Computed values

## orthorhombic titanium monosilicide (TiSi) (space group Pnma, #62), W dopant on a Ti site
optB86b-vdW on r2SCAN geometries results
remark: not checked against measurements
dissolution energy of W with elemental bulk W and Ti as reference states: 1.50 eV

## W2C (space group P-31m), Sn on W's site
PBEsol on r2SCAN geometries results
remark: not checked against measurements
dissolution energy of Sn with elemental bulk Sn and W as reference states: 3.37 eV

## cubic hafnium nitride (HfN) (space group Fm$\bar{3}$m, #225), Cd interstitial
RPBE on r2SCAN geometries results
remark: not checked against measurements; it pushes an atom of N off its site
heat of solution of Cd from bulk cadmium: 11.81 eV

## cubic zirconium carbide (ZrC) (space group Fm$\bar{3}$m, #225), Sc dopant on a Zr site, chemical potentials bounded by the elemental phases or spontaneous vacancy formation, competing compounds not considered
optB86b-vdW on r2SCAN geometries results
remark: not checked against measurements
Sc impurity formation energy in the Zr-rich limit, referenced to bulk Sc: 0.14 eV
Sc impurity formation energy in the C-rich limit, referenced to bulk Sc: -1.05 eV

## orthorhombic iridium monosilicide (IrSi) (space group Pnma, #62), Mn dopant on an Ir site, chemical potentials bounded by the elemental phases or spontaneous vacancy formation, competing compounds not considered
PBEsol on r2SCAN geometries results
remark: not checked against measurements
Mn impurity formation energy in the Ir-rich limit, referenced to bulk Mn: 0.68 eV
Mn impurity formation energy in the Si-rich limit, referenced to bulk Mn: -0.77 eV

## tetragonal Ta$_{4}$N$_{5}$ (space group I4/m, #87), Cd dopant on a Ta site
DFT (r2SCAN) results
remark: not checked against measurements
dissolution energy of Cd with elemental bulk Cd and Ta as reference states: 4.47 eV

## cubic scandium trialuminide (Al$_{3}$Sc) (space group Pm$\bar{3}$m, #221), Be dopant on a Sc site
optB86b-vdW on r2SCAN geometries results
remark: not checked against measurements
dissolution energy of Be with elemental bulk Be and Sc as reference states: 3.47 eV

## cubic ScAl (space group Pm$\bar{3}$m, #221), Ru dopant on an Al site
optB86b-vdW on r2SCAN geometries results
remark: not checked against measurements
dissolution energy of Ru with elemental bulk Ru and Al as reference states: -0.61 eV

## Ti2CN (space group I41/amd), B trapped at a vacancy of Ti, B next to 1 N and 2 C, including the vacancy's formation, B taken from α-rhombohedral B, removed Ti referred to the pure element
RPBE on rescaled r2SCAN geometries results
remark: not checked against measurements
dissolution energy neglecting zero-point vibrations: 4.55 eV

## Mo2C (space group Pbcn), N trapped at a vacancy of C, N next to 6 Mo, including the vacancy's formation, N taken from NH3 with release of H2, removed C referred to the pure element
DFT (r2SCAN) results
remark: not checked against measurements
dissolution energy neglecting zero-point vibrations: 0.59 eV
solution energy E$_{sol}$ including zero-point energy: 0.16 eV

## hexagonal palladium silicide (Pd$_{2}$Si) (space group P$\bar{6}$2m, #189), Mg dopant on a Si site, most favorable crystallographically distinct site
DFT (r2SCAN) results
remark: not checked against measurements
dissolution energy of Mg with elemental bulk Mg and Si as reference states: 0.19 eV

## amorphous silicon nitride with excess silicon and 13 at.% incorporated H (SiN:H, simulated as Si$_{52}$N$_{56}$H$_{16}$), one NH3 molecule, at the minimum-energy site of one simulation cell, centre 2.31 Å from the closest atom of the guest-free glass, closest contact N···Si = 1.99 Å
rev-vdW-DF2 on r2SCAN+rVV10 geometries results
remark: not checked against measurements; the glass is a bond-switching model; for the intact gas, which may also react with the glass
solution energy E$_{sol}$ (gas-phase reference, negative = bound): -0.87 eV